r2SCAN+rVV10 gives R-3c AlF3(0001) on P-3m1 ZrS2(0001) an ideal work of separation (W_sep) of 0.15 J/m², a minimum atom–atom distance between film and substrate of 2.97 angstrom and an interfacial dipole shift of 0.06 eV.
r2SCAN+rVV10 predicts that ZnCr2O4(111) [Fd-3m]/MnPS3(001) [C2/m] has a minimum atom–atom distance between film and substrate of 1.66 angstrom.
r2SCAN with HSE06 band edges predicts that a crystalline AuMo/a-HfO2 gate stack, interfacial oxygen 4.5 nm⁻² (remark: a learned potential made the glass; doubtful) has a Schottky barrier Φp of 3.119 eV.
HSE06 predicts that InP(100) [F-43m] deposited on InGaAs2(001) [P-4m2] [zincblende (100)], coincidence cell 4 (remark: not checked against measurements) has a valence band step from InGaAs2 to InP of -0.46 eV and a conduction band step from InGaAs2 to InP of 0.34 eV.
r2SCAN with HSE06 band edges gives TaV2 deposited on Ga2AsSb(110) (remark: this method failed its lab check) a Schottky barrier Φn of -0.02 eV and a Schottky barrier Φp of 0.43 eV.
r2SCAN+rVV10 predicts that CdZnTe2(100) [P-4m2] [zincblende (110)]/Li2AgSb(100) [F-43m] has an ideal work of separation (W_sep) of 0.65 J/m², a minimum atom–atom distance between film and substrate of 2.62 angstrom and an interfacial dipole shift of 1.72 eV.
r2SCAN+rVV10 with HSE06 band edges predicts that R-3 ZnGeO3(0001) on P42/nmc ZrO2(001) has a valence band step from ZrO2 to ZnGeO3 of 1.13 eV and a conduction band step from ZrO2 to ZnGeO3 of -0.10 eV.
r2SCAN with HSE06 band edges predicts that NiSi2 deposited on Si(001), with interfacial C (remark: this method failed its lab check) has a Schottky barrier Φn of 0.36 eV and a Schottky barrier Φp of 0.76 eV.